Calculated properties

amorphous In-Ga oxide (In:Ga = 3:1), Ga atom (neighbours O at 1.80, 1.84, 1.84 and 1.94 Å; nearest metal Ga at 3.29 Å; 2.43 Å from the defect) at interstitial H (charge +1; as a hydroxyl; nearest metals Ga at 2.4 Å, In at 2.6 Å, In at 2.7 Å, In at 3.4 Å and In at 3.6 Å) by DFT (r2SCAN) (remark: not checked against measurements; a learned potential made the glass; without the cell's charged background, about 0.2 eV higher per unit of positive charge; with the core hole its sign may differ) => initial-state contribution to the Ga 1s binding energy shift from the average over Ga atoms in the defect-free film 0.65 eV, defect-induced initial-state shift in the Ga 1s binding energy of the same atom 0.68 eV
a-In–Ga–Zn–O with cation ratio In:Ga:Zn = 1:4:1, Ga atom (neighbours O at 1.89, 1.94, 2.04 and 2.06 Å; H at 1.59 Å; nearest metal Ga at 3.06 Å; 1.59 Å from the defect) at an O vacancy holding one H (charge +1; as H on metal; the missing O was bonded to 1 In and 2 Ga; nearest metals Ga at 2.0 Å, In at 2.1 Å, Ga at 2.2 Å, Ga at 3.1 Å and In at 3.6 Å) by DFT (r2SCAN) (remark: not checked against measurements; a learned potential made the glass; without the cell's charged background, about 0.2 eV higher per unit of positive charge; with the core hole its sign may differ) => initial-state contribution to the Ga 1s binding energy shift from the average over Ga atoms in the defect-free film -0.35 eV, defect-induced initial-state shift in the Ga 1s binding energy of the same atom -0.44 eV
amorphous In-Ga oxide (In:Ga = 1:2), Ga atom (bonded to 4 O; 2.86 Å from the defect) at an O vacancy holding one H (charge -1; as H on metal; the missing O was bonded to 3 Ga; nearest metals Ga at 1.9 Å, Ga at 2.2 Å, Ga at 2.5 Å, Ga at 2.5 Å and Ga at 2.9 Å) by DFT (r2SCAN) (remark: not checked against measurements; a learned potential made the glass; metals trap two of the electrons, and in HSE06 such forms are almost never as stable as charge +1; includes a lasting rearrangement of the glass; without the cell's charged background, about 0.2 eV higher per unit of positive charge; with the core hole its sign may differ) => initial-state contribution to the Ga 1s binding energy shift from the average over Ga atoms in the defect-free film -0.15 eV, defect-induced initial-state shift in the Ga 1s binding energy of the same atom -0.07 eV
amorphous Ga-Zn-O with Ga:Zn = 1:5, Ga atom (bonded to 4 O; 3.45 Å from the defect) at interstitial H (charge -1; as a hydroxyl; nearest metals Zn at 2.3 Å, Zn at 2.5 Å, Zn at 2.8 Å, Zn at 3.0 Å and Zn at 3.4 Å) by DFT (r2SCAN) (remark: not checked against measurements; a learned potential made the glass; metals trap two of the electrons, and in HSE06 such forms are almost never as stable as charge +1; includes a lasting rearrangement of the glass; without the cell's charged background, about 0.2 eV higher per unit of positive charge; with the core hole its sign may differ) => initial-state contribution to the Ga 1s binding energy shift from the average over Ga atoms in the defect-free film -0.03 eV, defect-induced initial-state shift in the Ga 1s binding energy of the same atom -0.04 eV